DFT results

Formula, Symmetry, System, Functional, Remark, Result
RhCu, I41/amd, "neutral Rh-on-Cu antisite, 32-atom cell, Cu-rich", BEEF-vdW, doubtful: it includes the strain energy of another functional's geometry, formation energy E_f -0.09 eV
Al8Nb, "R3m, rhombohedral", dopants on mutually distant sites, HSEsol, -, density of electronic states g(E) within roughly 0.4 eV on either side of the Fermi level 0.308 states/eV per atom
AtBr2Cl, "Cmc2_1, orthorhombic", -, HSE06+D3(BJ), -, bulk modulus 14 GPa
HfPt2S3Se3, "P3m1, trigonal", "Vac(Se)[0] (site 1 of 3), 36-atom cell, chemical potentials of the pure elements", DFT-LDA, doubtful: it includes the strain energy of another functional's geometry, formation energy E_f 2.19 eV
sudovikovite (PtSe2), -, "Se(Pt)[0], 27-site supercell, μ_Pt at the Pt-rich limit", rev-vdW-DF2, -, formation energy E_f 2.18 eV
AgPd2Sb, "Fm-3m, cubic", "(110)-oriented surface, t_film = 4.6 Å", r2SCAN+SOC, -, specific surface energy 0.78 J/m2
KAgZrF6, P312, -, HSE, -, calculated maximum bandgap in the neighbourhood of the Fermi energy 5.464 eV; calculated gap between the highest occupied and lowest unoccupied levels 5.464 eV
Pd5Te, Cmmm, -, GGA-PBEsol, without LO-TO splitting, highest Γ-point phonon frequency 199 cm-1
S7Ta2TeW2, "P1, triclinic", "Vac(S)[0] (site 6 of 7), 24-atom supercell", rVV10, doubtful: it relaxed to a cell whose proportions differ from the given one's by over 8%, density of electronic states g(E) within roughly 0.4 eV on either side of the Fermi level 0.375 states/eV per atom
BaCu4P2, "R-3m, rhombohedral", "Pb(Cu) (6-fold site), sublattice concentration 1/16", vdW-DF3-opt2, -, density of electronic states g(E) within roughly 0.4 eV on either side of the Fermi level 0.247 states/eV per atom
CsRb4I5, R-3m, "(11-20) surface, 5.2 Å film", r²SCAN, -, specific surface energy 0.16 J/m2
InN4ScY2, "C2/m, monoclinic", "Vac(Y)[0] (site 1 of 2), 32-atom supercell", r2SCAN+D3(BJ), -, total spin magnetic moment of the cell 2.982 μB; max. atomic spin moment ms 0.394 μB
Al4LaY5, "P4/mmm, tetragonal", "(101)-oriented surface, t_film = 10.5 Å", optB88-vdW, -, vacuum work function 3.66 eV
SbTa2Ti, "P4_2/mmc, tetragonal", "Mg(Ti), sublattice concentration 1/8", r²SCAN, -, density of electronic states g(E) within roughly 0.4 eV on either side of the Fermi level 0.845 states/eV per atom
Ag2Au, "Immm, orthorhombic", "(100)-oriented surface, t_film = 7.1 Å", WC, doubtful: it includes the strain energy of another functional's geometry, specific surface energy 1.22 J/m2
AgCl7Cs2, "I4/mmm, tetragonal", "(010)-oriented surface, t_film = 11.3 Å", HISS, -, calculated VBM–CBM gap 2.19 eV